We ran PBEsol on rescaled r²SCAN geometries on a freestanding 0.61 nm (001) film of TiAl (titanium aluminide) in #123 (3 atomic monolayers, Al termination top and bottom, 4-atom cell indexing) and found that its Fermi-level DOS per atom is 0.604 states/(eV atom).
We ran PBEsol on a-VSi<sub>2</sub> (quenched from the melt) (remark: not fully relaxed; a learned potential made the glass) and found that its g(E<sub>F</sub>) is 0.60 states/(eV atom) and its energy above the P6222 crystal is 0.384 eV/atom.
When randomly placed Al atoms on Ta sites in TaN in P-6m2 (11.8 per 100 lattice sites, or 24% of the Ta sites) is calculated with PBEsol, the Fermi-level DOS per atom is 0.29 states/(eV atom).
When a freestanding nanowire (growth direction [2-1-10], diameter 0.95 nm) of MoP (molybdenum phosphide) in #187 (16 atoms per unit cell, composition Mo<sub>8</sub>P<sub>8</sub>) is calculated with PBEsol on rescaled r²SCAN geometries, the Fermi-level DOS per atom is 0.739 states/(eV atom).